Simulation summary

formula & case & theory & remark & thermodynamic charge-state transition energy (+1/0) measured from the valence band top of amorphous ZrO₂ [eV] & E_c − E(+1/0), amorphous ZrO₂ [eV] & thermodynamic charge-state transition energy (+1/0) measured from the valence band top of amorphous Al₂O₃ [eV] & E_c − E(+1/0), amorphous Al₂O₃ [eV] \\
\hline
H_i point defect near the interface of a-ZrO₂ on a-Al₂O₃ & host a-Al₂O₃, depth from interface 1: 2.7 Å, bonded neighbors: 1 O at q = +1, 1 Al at q = -1 & DFT-HSE06 & one site in one model; one charge is only metastable; this method missed its lab check & 5.88 & -0.82 & 5.84 & -0.40 \\